With MS-B86bl, we obtain for Mg$_2$PtRhCu$_4$ (I4/mmm) a ΔH$_f$ of -0.28 eV per atom. Calculations on Mg$_2$ZnO$_3$ (P3m1) with HSE06 hybrid DFT yield a calculated energy band gap of 3.62 eV. With DFT-LDA, we obtain for In$_2$PAs (P3m1) a mean atomic volume of 26.2 Å³/atom. With HSE06 hybrid DFT, we obtain for HgGeS (P3m1) ((0001)-plane biaxial strain: -2.4%) a calculated energy band gap of 0.66 eV.